First-principles data

At the rev-vdW-DF2 level, Ru(CH2CHCHCH) adsorbed on Ru(0001) precovered with 11.8 O per nm² (1.02 nm² cell) shows a shortest bond from adsorbate Ru to surface Ru of 2.50 Å, a longest Ru-C bond length in the adsorbate of 2.31 Å and a longest C-C bond length in the adsorbate of 1.43 Å.